Simulation summary

With r²SCAN, we obtain for LaMnAsBi (No. 139) (remark: doubtful: it includes the strain energy of another functional's geometry) a formation energy of -0.8 eV/atom.
With r²SCAN, we obtain for ordered W0.25Mo0.75N (No. 42) a formation energy of -0.4 eV/atom.